hydroxylated (0001) surface of α-Al2O3 at a bridging OH coverage of 15.3 nm⁻², band of the Al-O stretch of OH bonded to two Al (mixed with the motion of the slab's own bonds; one mode per cell) at the reacting site after the step O-HfCl3* + H2O → O-HfCl2(OH)* + HCl (earlier: HfCl4 binds at O-H and loses Cl as HCl), slab model with a cell area of 1.4 nm² | PBEsol (remark: not checked against measurements; the product may have lower forms; less sure, as it couples to atoms that were held) | surface-normal component of the infrared intensity per cell: 0.9 km/mol
the gas-phase reaction Al(nPr)Cl2 → AlHCl2 + propene | ωB97M-V//PBE0-D3(BJ) (remark: this method missed its lab check) | H_TS − H_reactants at 298 K, single step: 135.9 kJ/mol | G_TS − G_reactants at 298 K and 1 bar, single step: 141 kJ/mol | G_TS − G_reactants at 500 K and 1 bar, single step: 144 kJ/mol | G_TS − G_reactants at 700 K and 1 bar, single step: 146 kJ/mol
extra Zn atom in ordinary-density amorphous SiO2 built by bond switching, defect charge 0, energetically preferred site of each cell, arithmetic mean over cells | r²SCAN (remark: not checked against measurements; the glass is a bond-switching model) | solution energy referenced to bulk Zn: 1.39 eV | E_sol vs. isolated Zn atom: -0.08 eV
rhombohedral LiNbO3 (space group R3c), LiNbO3 prototype, [10-11] tensile loading, all other stresses zero | r²SCAN (remark: the structure may change to another form before the highest stress; past the first instability in r2SCAN) | true stress at 10% tensile strain: 10.5 GPa | true stress at 11.2% tensile strain: 10.5 GPa | true stress at 12.5% tensile strain: 10.6 GPa | true stress at 15% tensile strain: 11.2 GPa | true stress at 17.5% tensile strain: 11.6 GPa | true stress at 20% tensile strain: 11.7 GPa
an O dangling bond (backed by one Hf) near the interface of amorphous HfO2 on monolayer WSe2, 1.3 Å into the amorphous HfO2 from interface 1 | r2SCAN+rVV10 (remark: one site in one model; the same calculation in HSE06 missed its lab check) | effective correlation energy U_eff at charge state 0: -0.50 eV
amorphous In2O3, O atom (neighbours In at 2.12 Å (which has 5 O), In at 2.22 Å (5 O), In at 2.24 Å (5 O), In at 2.50 Å (6 O); 3.56 Å from the defect) at an O vacancy holding one H (charge 0; as H on metal; the missing O was bonded to 3 In; nearest metals In at 2.1 Å, In at 2.5 Å, In at 2.5 Å, In at 3.3 Å and In at 3.6 Å) | r²SCAN (remark: not checked against measurements; a learned potential made the glass; it may ionize in a larger cell; this form is never the stable one in HSE06) | ¹⁷O Fermi contact term: -42.2 MHz | oxygen-17 principal hyperfine parameter A of smallest magnitude: -32.8 MHz | intermediate-magnitude principal value of the ¹⁷O hyperfine tensor: -33.2 MHz | ¹⁷O HFC tensor principal value of greatest magnitude: -60.6 MHz
amorphous-phase InGaZnO4, Ga atom (bonded to 4 O; 3.86 Å from the defect) at interstitial H (charge -1; as H on metal; nearest metals Ga at 1.6 Å, Zn at 2.9 Å, Ga at 3.2 Å, In at 3.2 Å and Ga at 3.3 Å) | r²SCAN (remark: not checked against measurements; a learned potential made the glass; usually not the lowest form at this charge; without the cell's charged background, about 0.2 eV higher per unit of positive charge; with the core hole its sign may differ) | initial-state ΔBE(Ga 1s) vs. the Ga mean in the defect-free film: 0.41 eV | Ga 1s binding energy shift in the initial-state approximation, relative to the same atom without the defect: -0.06 eV
clean Ge(111)-2×2 with adatoms, reaction Si2H6(g) → SiH3* + SiH3* (dissociative adsorption; SiH3 goes to the Ge adatom and SiH3 to the Ge rest atom) at an adatom and the nearest rest atom (bare Ge and bare Ge), 1.66 nm² cell | rev-vdW-DF2//r2SCAN+rVV10 (remark: not checked against measurements) | adsorption energy prior to reaction, negative for binding: -0.35 eV | reaction energy with the separated reactants as the zero of energy, to the product: -0.97 eV
(0001)-oriented alpha-quartz SiO2 substrate with 9.7 geminal surface hydroxyls per nm², ordered monolayer of the aminosilane C22H49NSi (O-H* + R-SiMe2(NMe2) → O-SiMe2R* + HNMe2, R = octadecyl), areal density 3.25 nm⁻², 2-molecule supercell | optB88-vdW on rev-vdW-DF2 geometries (remark: this kind of calculation missed its lab check; such changes were mostly too negative) | coating-induced vacuum level shift without band bending: -1.25 eV
Mo in place of one Rh atom in the top plane of the stepped Rh(211) surface | rev-vdW-DF2 (remark: this method missed its lab check on pure metals) | substitution energy of Mo for Rh relative to bulk Mo and bulk Rh: -0.21 eV | segregation energy relative to the equivalent site 4.5 Å below the surface (negative if this site is favored): 0.64 eV
gaseous tricarbonyl(methylcyclopentadienyl)manganese (Mn(MeCp)(CO)3), C atom (bonded to 3 H and C), in the isolated-molecule limit | r2SCAN+rVV10 | d(C–H): 1.09 Å | d_C-C: 1.49 Å
isolated Ne⁰–Tl⁰ atom pair, lowest electronic state found, classical scattering, repulsive part of the potential, vs. center-of-mass energy | scalar-relativistic MP2 (remark: not checked against measurements) | cross section for momentum transfer at an energy of 100 eV: 3.77 Å² | cross section for momentum transfer at an energy of 300 eV: 2.25 Å² | cross section for momentum transfer at an energy of 1000 eV: 1.15 Å² | cross section for momentum transfer at an energy of 3000 eV: 0.566 Å²
α-AlF3, interstitial molybdenum (Mo_i) | DD-RSH-CAM (remark: a lower state may be missing; this method missed its lab check) | minimum stable charge state: -3 e
dissociation of adsorbed CH3OH into adsorbed CH3O and H on Mo/N-terminated β-Mo2N(001) | rev-vdW-DF2 (remark: this method missed its lab check) | E_a from the adsorbed reactant: 0.53 eV | saddle-point energy with respect to the gaseous reactant: -0.46 eV
amorphous In-Ga-Zn oxide (In:Ga:Zn = 3:1:2), Ga atom (bonded to 4 O; to 5 O without the defect; 3.07 Å from the defect) at an O vacancy holding two H (charge 0; as two H on metals; the missing O was bonded to 2 In and 1 Ga; nearest metals In at 1.8 Å, Ga at 2.1 Å, In at 2.4 Å, Ga at 3.1 Å and Zn at 3.4 Å) | r²SCAN (remark: such values missed their lab check; a learned potential made the glass; includes a lasting rearrangement of the glass) | ⁷¹Ga quadrupole coupling constant (C_Q): 18.6 MHz | electric-field-gradient (EFG) asymmetry η: 0.87
gas-phase reaction Al(dmap)(CH3)2 → Al(CH3N(CH3)CH2CH(CH2)O)(CH3) + CH4, dmap: 1-dimethylamino-2-propoxide | r2SCAN-D4//PBE0-D3(BJ) (remark: not checked against measurements) | heat of reaction, ΔH, at 298 K: 115.5 kJ/mol